Computed values

| Crystal | Symmetry | Case | experiment | Method | Remark | Result |
|---|---|---|---|---|---|---|
| orthorhombic Hg₄Te₃Se | Pmn2₁ | - | - | r2SCAN+rVV10 | - | E_f -0.17 eV/atom |
| cubic Ag₃Sn₅P₆ | I4̄3m | - | - | r2SCANh | - | net magnetization 0.00 Bohr magnetons per atom |
| triclinic Sr₂AgGe₃(PO₄)₆ | P1 | - | - | r2SCANh | - | calculated band gap 1.36 eV |
| monoclinic Y₅Ni₁₀Al₂ | Cm | (100) slab, non-spin-polarized | - | r2SCAN meta-GGA | - | surface energy γ 1.63 J m⁻² |
| rhombohedral CaH₃IO₆ | R3 | - | - | r2SCAN+rVV10 | - | G-modulus 20 GPa; tensile modulus 53 GPa |
| monoclinic TlIn₇Ga₁₆N₂₄ | Pm | (121̄) slab | - | r2SCAN meta-GGA | - | surface energy γ 1.74 J m⁻² |
| hexagonal V₆N₇ | P6̄m2 | - | - | r2SCAN meta-GGA | - | bulk elastic modulus 343 GPa |
| orthorhombic AgB₃O₅ | P2₁2₁2 | - | - | r2SCAN meta-GGA | - | hole polaron level depth (ε_pol − E_VBM) 2.14 eV; E_ST(h⁺) 0.86 eV |
| monoclinic AgNb₂O₆ | P2₁/c | - | - | r2SCAN meta-GGA | - | theoretical density 5.73 g/cm3; energy relative to competing phases 30 meV atom⁻¹; cohesive energy 5.90 eV/atom |
| hexagonal GaVO₃ | P6₃/mmc | (0001) slab | - | r2SCAN+U | - | adsorption energy E_ads of NH₃ on a surface metal or metalloid cation -1.68 eV |
| Mg3Si2Se6 | P-31c | - | - | r2SCAN+rVV10 | - | V/N 22.7 Å³/atom |
| LaAcN2 | Pna21 | - | - | r2SCAN+rVV10 | - | theoretical density 7.07 g/cm3; energy relative to competing phases 44 meV atom⁻¹; cohesive energy 5.84 eV/atom |
| cubic Y₆Pd₁₆Ga₇ | Fm3̄m | - | - | r2SCAN meta-GGA | - | E_f -0.88 eV/atom |
| GeAs | C2/m | - | - | r2SCAN meta-GGA | - | E_f -0.05 eV/atom |
| monoclinic MoGe₂ (molybdenum digermanide) | C2/m | - | MoGe2 (β, MoSi2 type, I4/mmm): density 8.91 g/cm³ (X-ray) | DFT-LDA | - | theoretical density 8.60 g/cm3; energy relative to competing phases 81 meV atom⁻¹; DOS at E_F 0.33 per eV per atom |
| rhombohedral Bi₆O₈S | R3̄ | - | - | r2SCAN meta-GGA | - | E_f -1.18 eV/atom |
| orthorhombic LaYAl₂O₆ | Pmn2₁ | - | - | r2SCAN meta-GGA | - | bulk elastic modulus 201 GPa |
| tetragonal GaBAs₂ | I4̄2d | - | - | HSE06 hybrid DFT | - | calculated smallest direct gap 1.63 eV; calculated electronic band gap E_g with SOC included 1.39 eV |
| monoclinic Na₂ZnGeS₄ | Pc | - | - | r2SCAN meta-GGA | - | V/N 23.1 Å³/atom |
| hexagonal Ba₃Co(CN)₃ | P6₃/m | - | - | r2SCAN meta-GGA | - | V/N 20.6 Å³/atom |
| monoclinic Cs₂ZnSe₂ | C2/m | - | - | r2SCAN+rVV10 | - | theoretical density 3.75 g/cm3; cohesive energy 2.84 eV/atom |
| hexagonal MnTiW₄Se₁₂ | P6̄ | - | - | r2SCAN meta-GGA | - | V/N 21.9 Å³/atom |
| KInTe2 | I4/mcm | - | - | r2SCAN+rVV10 | - | E_f -0.88 eV/atom |
| Ni4Pt7 | P-1 | - | - | r2SCAN meta-GGA | - | E_f -0.09 eV/atom |
| Ba8Zr3Ta4O24 | P-3m1 | - | - | r2SCAN meta-GGA | - | E_f -3.43 eV/atom |
| monoclinic Na₂HgCd₂Te₄ | C2/c | - | - | r2SCAN meta-GGA | - | E_f -0.65 eV/atom |
| monoclinic Fe₂NiSb₂ | C2/m | - | - | r2SCAN meta-GGA | - | theoretical density 8.15 g/cm3; energy relative to competing phases 164 meV atom⁻¹; cohesive energy 3.77 eV/atom; DOS at E_F 0.53 per eV per atom |
| orthorhombic CaNdAlO₄ | Pnma | - | - | r2SCAN meta-GGA | 4f moments left out | net magnetization 0.00 Bohr magnetons per atom |
| KNaBa7Al12O24Te | Pm | - | - | r2SCAN meta-GGA | - | V/N 19.6 Å³/atom |
| tetragonal CsCu₆O₈ | P4₂/nmc | - | - | r2SCAN meta-GGA | - | net magnetization 0.00 Bohr magnetons per atom |
| orthorhombic BaSc₂Te₄ | Pnma | - | - | r2SCAN+rVV10 | - | E_f -1.67 eV/atom |
| cubic Sr₂₇O₂₆ | Fm3̄m | - | - | HSE06 hybrid DFT | - | E_f -2.69 eV/atom |